{"compound": "CuIn4", "space_group": "P4/nbm", "system": "(001) surface, 5.8 Å film", "method": "HSEsol", "electronic DOS in a window of about ±0.2 eV centered on the Fermi energy [states/eV per atom]": 0.378}
{"compound": "magnesium iron germanide MgFe6Ge4", "system": "(0001) film, about 13 Å thick (on the ordered crystal's own axes), with Sn for the outermost Ge", "method": "r2SCAN", "electronic DOS in a window of about ±0.2 eV centered on the Fermi energy [states/eV per atom]": 0.448, "spin polarization near EF [%]": 3.30, "maximum atom-resolved spin moment [Bohr magnetons]": 2.558}